LDA predicts that a bilayer of GaSe-type GaInS2 (S-In-Ga-S from the bottom) on SnSe2 in AbC CbbC stacking (anion positions in capital letters, lowest plane first, strained to remove the lattice mismatch) (remark: not checked against measurements) has an energy relative to AbC AccA stacking of 65.06 meV per unit cell, a vdW gap d_vdW (atomic plane to atomic plane) of 3.615 Å and a change in electrostatic potential from the bottom vacuum to the top vacuum of 330.5 mV.
HSE06-D3(BJ) on r2SCAN+rVV10 geometries predicts that a bilayer of GaSe-type GaInS2 (S-Ga-In-S from the bottom) on PtSe2 midway between AbC AccA and AbC BaaB stacking (anion positions in capital letters, lowest plane first, strained to remove the lattice mismatch) (remark: not checked against measurements; sensitive to the layer spacing, which this method didn't relax) has an energy relative to AbC AccA stacking of 29.49 meV per unit cell.
rev-vdW-DF2 gives a bilayer of GaSe-type Ga2SSe (Se-Ga-Ga-S from the bottom) on HfS2 midway between AbC AccA and AbC BaaB stacking (sites lettered from the bottom, anions in capitals, strained to a common lattice) (remark: not checked against measurements; sensitive to the choice of valence shells) an energy relative to AbC AccA stacking of 19.05 meV per unit cell and a vdW gap d_vdW (atomic plane to atomic plane) of 3.222 Å.